First-principles data

Within PBE0-D3(BJ)/SMD//B3LYP-D4, the aqueous cleavage of the Si-O bond of Si(CH2Cl)(OH)2-OSiH3 (a cluster model of a low-k film or a silane's monolayer) by acid hydrolysis with H3O⁺ (3 further explicit waters, etchant at 1 mol/L, associative path) (remark: this method missed its lab check; the change with temperature is unreliable; probably too high, as the hydronium must stay beside the bond) is found to have a log10 k (Eyring, per bond, k in s⁻¹, 80 °C, 1 M etchant) of -2.6 and a log10 k (Eyring, per bond, k in s⁻¹, 160 °C, 1 M etchant) of -1.7. Within r2SCAN ΔSCF on r2SCAN+rVV10 geometries, an N atom (in C6H18HfN3; bonded to 2 C and Hf) of the adsorbed product of the step Hf(NMe2)4 → Hf(NMe2)3* + NMe2* on ZrO2(-111) (monoclinic, clean surface) (surface concentration Γ = 0.75 nm⁻²) (remark: its lab check passed, but had no case like this; the product may have lower forms) is found to have a N 1s core-electron binding energy (CEBE) from the adsorbate-free substrate's vacuum level on a scale anchored to one measured line of 402.76 eV. the aqueous equilibrium [Au(H2O)2]⁺ + NO3⁻ ⇌ [Au(NO3)(H2O)] + H2O (ligand, in any protonation state: nitrate) was studied in ωB97M-V/C-PCM//B3LYP-D4 with no outer waters (remark: the same calculation in ωB97M-V/SMD missed its lab check), where its binding constant expressed as log10 K at 25 °C equals 6.0. monoclinic HfO2 (P21/c) alloyed with Ti at 12.5% of the metal sites (lattice-matched to the polar phase's (111) plane under +2% biaxial strain, own minimum-energy orientation, cation disorder from a single Hf28Ti4O64 SQS) was studied in DFT (r2SCAN) (remark: not checked against measurements), where its tr(ε^S)/3 (static, relative) equals 21.9, its static ε^S33 in the film frame, long axis at ~55° and twofold axis at ~55° to the film normal, normal within the obtuse monoclinic angle equals 23.5, its average ion-clamped dielectric constant ε∞ equals 4.96, its smallest principal static relative permittivity, strain-clamped equals 16.6, its middle eigenvalue of the static dielectric tensor at fixed strain equals 24.1 and its largest principal low-frequency dielectric constant, clamped (fixed strain) equals 25.0. A neutral Al atom on Ga's site in H-covered 2×2 GaN(0001) with adsorbed N adatoms (1.05 nm² supercell) was studied in ωB97M-V//r2SCAN+rVV10 (remark: r2SCAN+rVV10 missed its lab check), where its segregation energy from the fifth atomic layer to the top atomic layer (a covered site) (negative if favourable) equals 0.42 eV, its segregation energy from the fifth atomic layer to the top atomic layer (a site that bears an adatom) (negative if favourable) equals 0.20 eV and its fifth-to-third atomic layer segregation energy ΔE_seg (negative when energetically favored) equals -0.02 eV. Within HSE06 on r2SCAN geometries, an O atom (bonded to 1 In and 3 Zn; 3.88 Å from the defect) at an O vacancy holding one H (charge -1; as H on metal; the missing O was bonded to 1 Ga and 3 Zn; nearest metals Zn at 2.0 Å, Ga at 2.2 Å, Zn at 2.5 Å, Zn at 2.5 Å and Zn at 2.7 Å) in low-density a-InGaZnO4 model with ρ = 5.53 g·cm⁻³ (remark: such values missed their lab check; a learned potential made the glass; it may ionize in a larger cell; metals trap two of the electrons, and in HSE06 such forms are almost never as stable as charge +1) is found to have a NQCC C_Q for ¹⁷O of -2.91 MHz. Within rev-vdW-DF2 on r2SCAN+rVV10 geometries, one N2 molecule in organosilica glass (SiCOH) with equimolar CH3 and Si (model composition Si22C22O33H66) (lowest-energy site in one cell, centered 1.13 Å from the nearest atom of the pristine glass, shortest contact N–H 2.70 Å) (remark: not checked against measurements; the glass is a bond-switching model) is found to have an incorporation energy E_inc (free-gas reference, negative means bound) of -0.14 eV. Within PBE0-D3(BJ)//ωB97X-D3(BJ), the gas-phase dissociation AsCl2(SMe) → AsCl2 + SMe (remark: not checked against measurements) is found to have a D_0 of 2.47 eV. Dy-doped rutile TiO2 with 1 Dy replacing Ti and 1 interstitial H per 8 formula units (most stable of the configurations tested, unstressed P1 structure, axes as in ideal rutile with a ≤ b) was studied in DFT (PBEsol) (remark: not checked against measurements), where its length of lattice vector a equals 4.647 angstrom, its length of lattice vector b equals 4.772 angstrom, its c lattice parameter equals 3.016 angstrom, its V per formula unit equals 33.37 Å³ and its maximum deviation of the cell angles from 90° equals 3.5 °. orthorhombic YSi (Cmcm) (exactly stoichiometric) was studied in RPBE + transition-state theory with r2SCAN vibrations (remark: the same calculation in r2SCAN missed its lab check on diffusion in compounds; a lower path may exist), where its Ea of the formula-unit net-transport diffusivity (not tracer) at 300 °C, ∥ b equals 4.39 eV, its lg(D∥b/(cm²/s)) for net, non-tracer transport of complete formula units, T = 100 °C equals -58.5, its lg(D∥b/(cm²/s)) for net, non-tracer transport of complete formula units, T = 300 °C equals -37.8 and its lg(D∥b/(cm²/s)) for net, non-tracer transport of complete formula units, T = 400 °C equals -32.0. Within scalar-relativistic ωB97M-V, an isolated pair of neutral Cd and Bi atoms (lowest electronic state found, relative to the separate atoms) (remark: not checked against measurements; lacks spin-orbit coupling, which matters here) is found to have an interatomic potential at 1.2 Å of 146.7 eV, an interatomic potential at 1.3 Å of 95.78 eV, an interatomic potential at 1.4 Å of 62.59 eV, an interatomic potential at 1.5 Å of 41.16 eV, an interatomic potential at 1.6 Å of 27.18 eV and an interatomic potential at 1.8 Å of 11.88 eV. Within DFT (r2SCAN), Al at the Σ3 (112)[1-10] symmetric tilt grain boundary in fcc Cu (substituting for Cu, 1.6 solute atoms per nm²) is found to have a smallest distance between an aluminum atom and any copper atom of 2.53 angstrom, a Bader-analysis charge state of the aluminum solute (negative = electrons gained) of 1.62 e and a solute-induced expansion normal to the boundary (relative to the clean boundary) of 0.02 angstrom.